Calculated properties

| Compound | Space group | System | Functional | Remark | Specific surface energy [J/m2] |
|---|---|---|---|---|---|
| CuHg2AlS4 | I-42m | (110) surface | r²SCAN | - | 0.4 |
| cubic Mg$_2$Ge$_3$O$_8$ | P4$_3$32, no. 212 | (210) facet | r²SCAN | - | 1.3 |
| hexagonal CaCu$_3$Ga$_2$ | P6/mmm, no. 191 | (21-31) facet | r²SCAN | - | 1.1 |
| orthorhombic NbVCr | Imma, no. 74 | (100) facet | r²SCAN | - | 2.9 |
| cubic perovskite SrFeO3 | Pm-3m | (110) surface | r²SCAN | - | 1.0 |
| Ta5Mn3 | P4/mmm | (110) surface, no spin | r²SCAN | - | 3.1 |
| monoclinic MgBe$_2$Te$_3$ | Cc, no. 9 | (101) facet | r²SCAN | - | 0.4 |
| monoclinic Fe$_6$Ge$_5$ | C2/m, no. 12 | (11-2) facet | r²SCAN | - | 1.3 |
| SrZnSe2 | Pmn21 | (101) surface | r2SCAN+rVV10 | may be polar | 0.6 |
| Heusler Ni$_2$NbGa | - | (311) facet, spin-paired calculation | r²SCAN | - | 2.2 |
| RaY2F8 | C2/m | (021) surface | r²SCAN | - | 0.6 |
| cubic V$_3$Re | Fm-3m, no. 225 | (210) facet | r²SCAN | - | 3.3 |
| NbSn | P213 | (210) surface | r²SCAN | perhaps lowered by a distortion | 1.5 |
| HfSe2S | P21/m | (100) surface | r2SCAN+rVV10 | - | 0.3 |
| NaCl-type lead monotelluride | - | (110) facet | r²SCAN | - | 0.3 |
| Mn12Ge5 | R32 | (02-21) surface | r²SCAN | - | 1.3 |
| monoclinic Mg$_2$Ge$_2$AsP$_3$ | C2, no. 5 | (111) facet | r²SCAN | may be polar | 0.9 |
| cubic V$_3$Fe | Pm-3n, no. 223 | (111) facet, spin-paired calculation | PBEsol | - | 3.3 |
| orthorhombic Y$_3$Ni$_4$Zn$_2$ | Amm2, no. 38 | (111) facet, spin-paired calculation | r2SCAN+rVV10 | - | 1.7 |
| monoclinic CaLaMgTaO$_6$ | P2$_1$, no. 4 | (011) facet | r²SCAN | - | 1.4 |
| tetragonal ZrW$_7$ | P4/mmm, no. 123 | (111) facet | r²SCAN | - | 3.5 |
| La3HgO2 | Immm | (010) surface | r²SCAN | - | 0.7 |
| monoclinic Cu$_2$ScSe$_3$ | C2/m, no. 12 | (40-1) facet | r²SCAN | - | 0.3 |
| PbPd2O4 | I41/a | (110) surface | r²SCAN | - | 1.2 |
| Sc4BiS2 | Cmcm | (131) surface | r²SCAN | - | 0.9 |
| tetragonal PbLa$_2$S$_4$ | I-42d, no. 122 | (112) facet | r2SCAN+rVV10 | - | 0.8 |
| Li2BiCo3O8 | R-3m | (0001) surface, no spin | r2SCAN+U | - | 1.2 |
| rhombohedral LaMg$_2$Ni$_9$ | R-3m, no. 166 | (10-11) facet | r²SCAN | - | 1.8 |
| orthorhombic CaAu$_{10}$Al$_2$ | Fmmm, no. 69 | (010) facet | r²SCAN | - | 0.8 |
| monoclinic LiTlCdSe$_3$ | Cm, no. 8 | (111) facet | r2SCAN+rVV10 | - | 0.5 |
| half-Heusler magnesium silver antimonide | - | (331) facet | r²SCAN | perhaps lowered by a distortion | 0.7 |
| 3R-LaCuO$_2$ | - | (01-12) facet | r2SCAN+rVV10 | - | 0.7 |